CaCu2Zn2B (space group P4/mmm, no. 123) was studied in DFT (LDA), where its electronic density of states near the Fermi level (within about 0.2 eV) equals 0.266 states/eV per atom.
MoV3C4 (space group Pmm2, no. 25) was studied in optB86b-vdW, where its electronic density of states near the Fermi level (within about 0.2 eV) equals 0.770 states/eV per atom.